Simulation summary

r2SCAN on HSE06 geometries gives a Si–vacancy defect pair (SiHf–VHf) in monoclinic HfO2 (P21/c) (charge -3, spin 1/2, about C1 symmetry, nucleus: Si with 4 O at 1.58 to 1.72 Å and 1 Hf at 2.84 Å, part of the defect, 3.41 Å from the atom with the most spin) a net spin on the atom (in its Voronoi cell) of 0.000 electrons.

PBEsol ΔSCF on r2SCAN+rVV10 geometries gives a Zr atom (in C12H34N4Zr; bonded to 4 N, and to O of the surface) of reacted Zr(NEtMe)4 (turned into C12H34N4Zr (with H2 from the slab, on O)) on α-cristobalite SiO2(101) with 4.9 single silanols per nm² (coverage 0.61 per nm²) (remark: not checked against measurements; other products may be lower; less sure for a transition metal in a compound) a core-level Zr 3d5/2 binding-energy shift (relative to Zr bonded to 4 N in gaseous Zr(NEtMe)4) of 1.68 eV.

transition-state theory on r2SCAN+rVV10 predicts that the reaction Mo(CO)6 → Mo(CO)5* + CO* at a full inhibitor layer of 1,3-dimethylimidazol-2-ylidene (bound by IMe → C5H7N2* + ½ H2; 3.4 per nm²) on W (110), bare (1.48 nm² surface unit cell, gas-phase pressure of 10 Pa) (remark: not checked against measurements; from a constrained structure, not a true saddle; other bonds change too; the top may be a constrained point on the way into the layer; with estimated vibrations) has a log10 of the net rate per site in s⁻¹, ignoring competing reactions (150 °C) of 3.2, a log10 of the net rate per site in s⁻¹, ignoring competing reactions (250 °C) of 2.5 and a log10 of the net rate per site in s⁻¹, ignoring competing reactions (350 °C) of 2.0.

r2SCAN+rVV10 predicts that the reaction C2H5S* → C2H4 + SH* at a full inhibitor layer of ethanethiol (bound by EtSH → C2H5S* + ½ H2; 6.3 per nm²) on bare Ru(0001) (1.57 nm² cell) has a length of the new H-S bond in the product of 1.36 Å.

ωB97M-V//r2SCAN+rVV10 predicts that the reaction benzaldehyde → benzaldehyde* (bound by its C and its O) on amorphous Al2O3 with 7.2×10¹⁴ OH/cm² (A = 1.11 nm² per cell) (remark: not checked against measurements; one patch of a glass that a learned potential made; the product is barely a minimum; the slab has a lower form) has a reaction energy (from the separated reactants to the adsorbed products) of -0.30 eV.

r2SCAN-D4//ωB97X-D3(BJ) predicts that the gas-phase dissociative electron attachment e⁻ + BH2(SiMe3) → BH2 + SiMe3⁻ (remark: not checked against measurements) has a thermochemical threshold energy at 0 K of 2.75 eV.

r2SCAN+rVV10 gives an inhibitor layer of (diethylamino)trimethylsilane (bound by SiMe3(NEt2) → SiC7H18N* + ½ H2) on Cu (111), bare (lateral cell area 1.48 nm², 0.7 molecules per square nanometre) (remark: this layer may not form) a mean Bader charge of a molecule's largest adsorbed fragment of 0.56 e and a change in the cell's dipole moment from the uninhibited surface (positive if its positive end points outward) of 1.37 e Å.

HSE06-D3(BJ)//r2SCAN+rVV10 predicts that the etch step (*Si)2(*SiH)SnF + HF(g) + H2O(g) → (*Si)2SnF2 + *SiH2 + H2O(g) (HF breaking the Sn-Si dimer bond, with H2O as the proton's relay; Sn in place of the reacting Si atom) on H/Si(100)-(2×1) with H-Si-Si-H dimers (simulation cell of 1.18 nm²) (remark: its k-points omit Γ, so the gap may be too wide) has a calculated gap of the thin slab with its surface states (before the step) of 2.04 eV, a highest occupied level of the slab (before the step, relative to vacuum) of -5.84 eV, a lowest unoccupied level of the slab (before the step, relative to vacuum) of -3.80 eV, a calculated gap of the thin slab with its surface states (at the transition state) of 2.05 eV, a calculated gap of the thin slab with its surface states (after the step, with any gaseous product gone) of 2.08 eV and a highest occupied level of the slab (after the step, with any gaseous product gone, relative to vacuum) of -5.97 eV.

DFT (PBEsol) predicts that polar o-ZrO2 with 12.5% of the cations replaced by Ti (film orientation (111), biaxial strain +2%, alloy model: one Zr28Ti4O64 SQS, domain state: single, tensor axes: 1 = long axis, 3 = P direction from the fluorite reference) (remark: not checked against measurements) has an elastic constant C11 of 199 GPa, an elastic constant C22 of 327 GPa, an elastic constant C33 of 332 GPa, an elastic constant C23 of 97 GPa, an elastic constant C13 of 41 GPa and an elastic constant C12 of 64 GPa.

scalar-relativistic MP2 predicts that an isolated pair of neutral Si and Ba atoms (lowest electronic state found, relative to the separate atoms) (remark: not checked against measurements) has an interaction energy (0.6 Å apart) of 847.0 eV, an interaction energy (0.7 Å apart) of 514.2 eV, an interaction energy (0.8 Å apart) of 326.0 eV, an interaction energy (0.9 Å apart) of 218.9 eV, an interaction energy (1 Å apart) of 153.5 eV and an interaction energy (1.1 Å apart) of 108.8 eV.

HSE06 on r2SCAN geometries predicts that a Ga atom (bonded to 4 O; to 5 O without the defect; 3.53 Å from the defect) at an O vacancy (charge 0; the missing O was bonded to 1 In and 2 Ga; nearest metals Ga at 1.6 Å, Ga at 1.8 Å, In at 2.2 Å, Ga at 3.2 Å and Ga at 3.5 Å) in a-InGaO (In:Ga = 1:2) (remark: such values missed their lab check; a learned potential made the glass) has a quadrupole coupling C_Q of ⁷¹Ga of -28.3 MHz.

LAK on r2SCAN geometries gives an O atom (bonded to 2 In and 1 Ga at 1.97 to 2.07 Å) in amorphous In-Ga-Zn oxide (In:Ga:Zn = 2:1:1) (defect-free, quenched sample 1) (remark: such values missed their lab check; a learned potential made the glass) a quadrupole coupling C_Q of ¹⁷O of 3.73 MHz.